Simulation summary

Crystal & Space group & Theory & Valence-band spin splitting Δv [meV] & Linear spin-splitting coefficient for holes [eV Å] & Conduction-electron spin splitting [meV] & Spin-splitting strength α in the conduction band [eV Å] \\
\hline
C13H13N3O2S & P-1 & r2SCAN+SOC & 0.00 & 0.00 & 0.00 & 0.00 \\